Calculated properties

reaction Ti(CH3)2Cp2* → Ti(CH3)2(Cp)* + (Cp)* on Si-terminated TiSi(210) (axes b < c < a); rev-vdW-DF2 (remark: this method puts whole depositions too far uphill); energy change of the surface reaction, each species adsorbed on its own -1.23 eV
zinc-blende InAs (F-43m), Mo on In's site, charge +1, 2 unpaired electrons, no free-carrier scattering, 1e20 defects/cm³; HSE06 (partly with r²SCAN force constants) + T-matrix and Boltzmann transport (remark: the same calculation in r2SCAN missed its lab check on dopants that give free carriers; leaves out scattering by the defect's spin or reorientation); LTC at 300 K with the defect modelled solely by its mass difference ΔM 26.6 W/m-K
gas-phase reaction AlMeCl2 → AlMeCl + Cl; a collision-limit estimate on ωB97M(2)//PBE0-D3(BJ) (remark: not checked against measurements); log10(k∞,max/s⁻¹) at 200 °C -38.2; log10(k∞,max/s⁻¹) at 300 °C -28.6; log10(k∞,max/s⁻¹) at 400 °C -21.9
F⁻ attack on the Si-Si bond of SiH3-SiH3 in aqueous solution (silicon cluster model), associative attack at 1 molar etchant, with 6 more water molecules included explicitly; LC-ωPBE-D3(BJ)/SMD//B3LYP-D4 (remark: this method missed its lab check); Gibbs free energy of the reactant complex relative to the separated reactants at 25 °C 18.4 kJ/mol; activation free energy from the separated reactants to the first transition state (Si–F bond formation) at 25 °C 59.2 kJ/mol; Gibbs free energy at 25 °C of adduct intermediate Int1 referenced to the infinitely separated reactants 54.0 kJ/mol; relative free energy of the bond-cleaved second intermediate bearing a new group on its center (25 °C, sum of isolated reactants set to zero) 102.2 kJ/mol; ΔG(isolated reactants → IM3) at 25 °C (bond broken and new group on the center in IM3) 98.8 kJ/mol; Gibbs energy ΔG of the post-reactive complex relative to the reactants at infinite separation (25 °C) -35.3 kJ/mol
wurtzite aluminum nitride (P6_3mc, #186), complex of a carbon dopant on a nitrogen site and a gallium dopant on an aluminum site (C_N–Ga_Al), charge +1, spin 1, about C1 symmetry, nucleus: Al with 3 N at 1.85 to 1.86 Å and 1 C at 2.09 Å, 2.09 Å from the atom with the most spin; DD-PBE0 on HSE06 geometries; quadrupole coupling constant CQ(²⁷Al) 14.2 MHz; local spin population from Voronoi analysis 0.075 electrons
amorphous oxide with a metal composition of In:Ga:Zn = 10:1:1, Ga atom (neighbours O at 1.82, 1.85 and 1.91 Å; H at 1.63 Å; nearest metal In at 3.09 Å; 1.63 Å from the defect) at an O vacancy holding one H (charge +1; as H on metal; the missing O was bonded to 2 In and 1 Ga; nearest metals Ga at 2.0 Å, In at 2.3 Å, In at 2.7 Å, Zn at 3.7 Å and Ga at 3.8 Å); r²SCAN ΔSCF (remark: not checked against measurements; a learned potential made the glass; without the cell's charged background, about 0.2 eV higher per unit of positive charge); gallium 2p core-level binding energy minus its mean value in the film without defects 0.70 eV
heavily germanium-doped BAs (F-43m, 2.3×10²¹ dopant atoms/cm³ on 6.25% of the boron sites), periodic neutral impurities, r2SCAN lattice of the undoped host, spin-orbit coupling neglected; r²SCAN (remark: the same calculation in HSE06 missed its lab check); optical effective mass of the conduction electrons 0.404 m₀; ωp (unscreened) 2.79 eV
bixbyite In2O3 (Ia-3), Ir on In's site, charge +1, spin 1/2, on the In site with 6 O at a mean 2.18 Å, about Ci symmetry, nucleus: In with 6 O at 2.11 to 2.22 Å, 3.83 Å from the atom with the most spin, mean of 4 alike; PBEsol on HSE06 geometries; indium-115 quadrupole coupling constant eQV_zz/h -131 MHz; local spin population from Voronoi analysis 0.001 electrons
amorphous indium-gallium oxide (2:1 In:Ga), O atom (bonded to 2 In and 2 Ga; 3.49 Å from the defect) at an O vacancy holding one H (charge +1; as H on metal; the missing O was bonded to 1 In and 2 Ga; nearest metals Ga at 1.8 Å, Ga at 2.0 Å, In at 2.6 Å, In at 3.3 Å and In at 3.3 Å); HSE06 on r²SCAN geometries (remark: such values missed their lab check; a learned potential made the glass); ¹⁷O C_Q 2.16 MHz
c-silicon, complex of substitutional gold and iron at an interstitial site (Au_Si–Fe_i), charge 0, spin 3/2, about Cs symmetry, nucleus: Si with 4 Si at 2.35 to 2.41 Å and 1 Fe at 2.64 Å, 2.64 Å from the atom with the most spin; r²SCAN on HSE06 geometries (remark: the isotropic part lacks core polarization); ²⁹Si isotropic hyperfine coupling constant -4.63 MHz; axial spin-dipolar term b of the ²⁹Si A-tensor (A∥ = a_iso + 2b) -1.23 MHz
α-cristobalite SiO2(101) slab bearing 4.9 single silanols (≡Si-OH) per square nanometer of surface, band of the Si-O stretch of OH bonded to Si (mixed with the bend of OH bonded to Si; motion of the slab's own bonds; the lower in wavenumber of 2 such; one mode per cell) at the reacting site before the step Zr-O-H* + Hf(NMe2)4 → Zr-O-Hf(NMe2)3* + HNMe2 (earlier: ZrCl4 binds at O-H and loses Cl as HCl, then H2O replaces the grafted group's Cl with OH, releasing HCl (three times)), simulation cell of 1.6 nm²; PBEsol (remark: not checked against measurements; rough, from few k-points); in-plane IR intensity per cell (x + y) 120 km/mol
gaseous SiOCl, name: chlorooxosilicon; G0W0@ωB97X-D3(BJ)//ωB97X-D3(BJ) (remark: not checked against measurements); binding energy of the occupied level numbered 13 from the HOMO, degenerate sets counted once 29.5 eV
hexagonal palladium silicide (P-62m, #189), beryllium dopant on a palladium site (Be_Pd), lowest-energy inequivalent site, rich limits bounded by the elemental phases or spontaneous vacancy formation, competing compounds not considered; RPBE on r²SCAN geometries (remark: not checked against measurements); dissolution energy of Be from bulk Be (Pd-rich) 1.00 eV; dissolution energy of Be from bulk Be (Si-rich) 0.01 eV
bare InP(110), N atom (bonded to 2 C and Si, and to In of the surface) of intact adsorbed SiMe2(NMe2)2, coverage 0.68 per nm²; PBEsol ΔSCF on r²SCAN+rVV10 geometries (remark: its lab check passed, but had no case like this); EB(N 1s) (adsorbate-free surface E_vac = 0, calibrated to one experimental line) 404.15 eV
amorphous InGaZnO4 with 6.9 OH groups/nm², Ta atom (in C8H19N2Ta; bonded to 2 N, and to 3 O of the surface) of the adsorbed product of the step O-H* + O-Ta(NtBu)(NEt2)2* → (O)2Ta(NtBu)(NEt2)* + HNEt2 (earlier: Ta(NtBu)(NEt2)3 binds at O-H and loses NEt2 as HNEt2), θ = 0.86 nm⁻²; PBEsol ΔSCF on r²SCAN+rVV10 geometries (remark: not checked against measurements; one small patch, and a learned potential made the glass; the surface is metastable, as it has a lower form; the product may have lower forms; less sure for a transition metal in a compound); core-level Ta 4f7/2 binding-energy shift (relative to Ta bonded to 4 N in gaseous Ta(NtBu)(NEt2)3) -0.09 eV
4H-silicon carbide, ruthenium dopant on a silicon site (Ru_Si), hexagonal Si site, spin moment 0 μB in charge state 0 and 1 μB in charge state -1; DD-r²SCAN (remark: such values missed their lab check); Eem for electron capture at q = 0 (vertical, if radiative) 0.35 eV; vertical photoionization energy for electron emission from charge state -1 0.95 eV; vertical PL energy, valence band hole captured by the defect at q = -1 2.55 eV; E_opt (vertical), hole photoionization to the valence band from charge 0 3.15 eV